Simulation summary

* orthorhombic CuCdB4H16 [Cmm2]: WC calculated band gap E_g 0.00 eV
* orthorhombic CuSrCaO3 [Imm2]: GGA-PBE DOS near E_F (about ±0.2 eV) 0.112 states/eV per atom
* rhombohedral Mn3TiO6 [R3]: PBE+rVV10L total magnetic moment per atom 0.30 μB per atom
* monoclinic CoFeGeSi [P21]: GGA-PBE E_f -0.33 eV/atom
* AlGaN2 [P4/mmm], +0.5% uniaxial strain along [110]: PET-OMat-S+D3(BJ) (machine-learned potential) strain energy E_s 0.200 meV/atom, axial stress under uniaxial loading (tensile positive) 1.419 GPa
* Mn3SnN [R-3m], at 16 GPa: GGA-PBE ΔV/V -12.92 %
* orthorhombic NiFeMn [Fmm2]: GGA-PBEsol total magnetic moment per atom 0.00 μB per atom
* CdCl2-type nickel chloride, under biaxial strain of -1% in the (0001) plane: LDA (remark: without LO-TO splitting) highest optical phonon frequency at Γ 282 cm-1